Computed values

Task: estimate the LDA result for a neutral Zr-on-Ti antisite defect in zirconium titanium nitride (ZrTiN₂) [R3̄m] (28-atom cell).
Answer: electronic density of states near the Fermi level (within about 0.4 eV) 0.373 states/eV per atom

Task: estimate the PBEsol result for a neutral Si vacancy in sodium aluminum silicide (NaAlSi) [P4/nmm] (under +0.75% of biaxial strain in the (001) plane, 24-atom cell).
Answer: electronic density of states near the Fermi level (within about 0.4 eV) 0.207 states/eV per atom

Q: What does PBEsol give for PbGeSi₈ [Cm] (remark: doubtful)?
A: The electronic density of states near the Fermi level (within about 0.4 eV) is 0.115 states/eV per atom.

Q: What does PBEsol give for a neutral O vacancy (4-fold site) in strontium zirconium ruthenium oxide (Sr₂ZrRuO₆) [I4/m] (30-atom cell) (remark: doubtful)?
A: The electronic density of states near the Fermi level (within about 0.4 eV) is 0.336 states/eV per atom, the total magnetization of the cell is 6 Bohr magnetons and the largest local magnetic moment (spin contribution) is 1.216 Bohr magnetons.